formula & symmetry & case & functional & remark & total-energy difference E − E_P3m1 [meV per atom] \\
\hline
2H-SiC & P6_3mc & initialized in the wurtzite phase & GFN1-xTB (tight binding) & - & -469.2 \\
wurtzite Si0.5Ge0.5 & P6_3mc & - & SCAN & - & 6.67 \\
MgZn2O3 & P6_3mc & - & rigid-ion Morse (force field) & - & -0.01 \\
15R-ZnS & R3m & - & PBE & - & 0.37 \\
ordered ZnS0.5Se0.5 & R3m & - & PBE+D3 & doubtful & -17.37 \\
CuAu-ordered InGaSb2 & P-4m2 & - & WC & - & -17.01 \\
ordered Sn0.5Ge0.5 & P6_3mc & - & GFN1-xTB (tight binding) & - & -22.57 \\
ordered CdSe0.5Te0.5 & P-4m2 & - & PET-MAD-S 1.6 (machine-learned potential) & - & -4.12 \\
wurtzite GeC & P6_3mc & initialized in the wurtzite phase & WC & doubtful: it includes the strain energy of another functional's geometry & 3.89 \\